[r²SCAN] Pd2Ga2O7 (#10), (103) facet (remark: perhaps lowered by a distortion): surface energy = 1.16 J/m²
[Boltzmann equation in r2SCAN+rVV10] Dy2CdTe4 (#227): ratio of the best direction's lattice thermal conductivity to the worst's at 300 K by the Boltzmann equation in r2SCAN = 1.00, lattice thermal conductivity in its worst direction at 300 K by the Boltzmann equation in r2SCAN = 2.08 W/(m K), mean width of the phonons, as a share of their frequency, in r2SCAN with dispersion forces at 300 K = 2.1 %, mean lattice thermal conductivity at 300 K by the Boltzmann equation in r2SCAN = 2.08 W/(m K)
[r²SCAN] Mo2O3F (#4): largest atomic moment = 0.67 μB, magnetisation = 0.00 T, lead of parallel spins over the best other order = -33 meV per magnetic atom
[r²SCAN] Zn3FeSe4 (#25), (100) facet: surface energy = 0.42 J/m²
[r2SCAN+rVV10] Rb2Sn2S3 (#199): density = 3.41 g/cm³, energy above competing phases = 60 meV/atom, cohesive energy = 3.45 eV/atom
[r²SCAN] Cs6ZnTl6Ge6 (#205): energy of formation = -0.15 eV per atom
[r²SCAN] Sc2Mo3Ni (#166): energy of formation = -0.08 eV per atom
[Boltzmann equation in r2SCAN] CaBeO2 (P3121), temperature: 300, grain: 20: mean lattice thermal conductivity at 300 K by the Boltzmann equation in r2SCAN = 9.37 W/(m K), lattice thermal conductivity in its worst direction at 300 K by the Boltzmann equation in r2SCAN = 8.77 W/(m K), ratio of the best direction's lattice thermal conductivity to the worst's at 300 K by the Boltzmann equation in r2SCAN = 1.20, mean width of the phonons, as a share of their frequency, at 300 K by the Boltzmann equation in r2SCAN = 1.65 %, share of the lattice thermal conductivity that is tunnelling between modes at 300 K by the Boltzmann equation in r2SCAN = 5.07 %, mean lattice thermal conductivity in r2SCAN at 300 K in grains of 20 nm = 3.6 W/(m K)
[revTPSS] TiMnGe (#189): calculated band gap = 0.00 eV
[r²SCAN] Pb4Sn2TaAsO13 (#31): shear modulus = 77 GPa, Young's modulus = 195 GPa
[r2SCAN+rVV10 with independent particles and HSE06's gap] MnZnAl3Sb3Te2 (#160), gap: HSE06, wavelength: 248, thickness: 500: absorption coefficient at 248 nm = 143.75 per μm, limiting solar efficiency of a film 500 nm thick = 17.5 %, electronic permittivity by independent particles = 8.83
[r²SCAN] Mg4Zr13O30 (#1): energy of formation = -3.57 eV per atom